{"compound": "FeCuIr4Se8", "space_group": "F-43m", "system": "-0.5% [001] uniaxial strain", "method": "GGA-PBE", "remark": "not the ground state", "density [g/cm3]": 8.855, "nearest-neighbor distance averaged over all atoms [angstrom]": 2.463, "shortest bond length from Se to its first coordination sphere [angstrom]": 2.441, "longest Se–X distance (X = first-shell neighbor) [angstrom]": 2.523, "average lateral strain [%]": 0.157}
{"compound": "Cr2PtSe2Te4", "space_group": "P3m1", "system": "+1.5% equibiaxial strain in (0001)", "method": "rev-vdW-DF2", "atomic volume [Å³ per atom]": 24.1}
{"compound": "Bi2FeAlO6", "space_group": "P4/mmm", "method": "r²SCAN", "remark": "doubtful", "atomic volume [Å³ per atom]": 11.2}
{"compound": "L10 CoNi", "method": "GGA-PBEsol", "a-axis length [angstrom]": 2.427, "c-axis length [angstrom]": 3.531, "density [g/cm3]": 9.393, "nearest-neighbor distance averaged over all atoms [angstrom]": 2.427, "shortest bond length from Ni to its first coordination sphere [angstrom]": 2.427, "longest Ni–X distance (X = first-shell neighbor) [angstrom]": 2.462}
{"compound": "magnesium titanate (MgTiO3)", "space_group": "I4/mcm", "method": "mBJ", "remark": "doubtful", "conduction-band effective mass [m_e]": 0.98}
{"compound": "Sb2Se2Te", "system": "sheet, +3% biaxial strain in its plane", "method": "GGA-PBE", "nearest-neighbor distance averaged over all atoms [angstrom]": 2.959, "distance between the outermost atomic planes [angstrom]": 6.786, "shortest bond length from Sb to its first coordination sphere [angstrom]": 2.857, "longest Sb–X distance (X = first-shell neighbor) [angstrom]": 3.064}
{"compound": "Li7Mg", "space_group": "P-6m2", "system": "+1.6% equibiaxial strain in (0001)", "method": "r²SCAN", "remark": "doubtful: the k-mesh, or the interpolation on it, may be too coarse", "atomic volume [Å³ per atom]": 21.2}
{"compound": "HfZrSi2O8", "space_group": "Cmm2", "method": "r²SCAN", "orientationally averaged effective hole mass (harmonic average) [m_e]": 2.304}
{"compound": "ZrNbN2", "space_group": "P4/mmm", "method": "r²SCAN", "atomic volume [Å³ per atom]": 11.4}
{"compound": "SnSi3", "space_group": "P-4m2", "system": "on the lattice of GeSi3", "method": "GGA-PBE", "minimum optical phonon frequency ω_min at the Γ point (imaginary modes negative) [cm^-1]": 60.14}
{"compound": "PtNiGeSi", "space_group": "Pmn21", "method": "GGA-PBEsol", "a-axis length [angstrom]": 3.495, "b lattice parameter [angstrom]": 5.514, "c-axis length [angstrom]": 5.848, "density [g/cm3]": 10.45, "nearest-neighbor distance averaged over all atoms [angstrom]": 2.399, "shortest bond length from Ni to its first coordination sphere [angstrom]": 2.370}
{"compound": "HfSnGe4Si2O16", "space_group": "Cm", "system": "-2% equibiaxial strain in (100)", "method": "GGA-PBEsol", "computed smallest direct gap [eV]": 2.466}
{"compound": "Ga6NP5", "space_group": "C222", "method": "GGA-PBE", "density [g/cm3]": 4.262, "nearest-neighbor distance averaged over all atoms [angstrom]": 2.236, "a-axis length [angstrom]": 5.356, "b lattice parameter [angstrom]": 15.96, "c-axis length [angstrom]": 5.352, "first-shell ⟨d⟩ at the Ga site [angstrom]": 2.261}
{"compound": "PbBrI", "system": "2D sheet", "method": "GGA-PBEsol", "a-axis length [angstrom]": 4.455, "nearest-neighbor distance averaged over all atoms [angstrom]": 3.090, "distance between the outermost atomic planes [angstrom]": 3.523}
{"compound": "Ga2TeSe", "space_group": "P63mc", "system": "+1.5% equibiaxial strain in (0001)", "method": "r2SCAN+rVV10", "strain-induced change in total energy [meV/atom]": 3.966, "direction-averaged in-plane stress σip (positive for tension) [GPa]": 1.495}
{"compound": "2H-SiC", "space_group": "P63mc", "measured": "SiC (phase not stated): formation enthalpy = -65.3 kJ/mol (298 K)", "method": "GGA-PBEsol", "remark": "doubtful: it includes the strain energy of another functional's geometry", "E_f [eV per atom]": -0.27}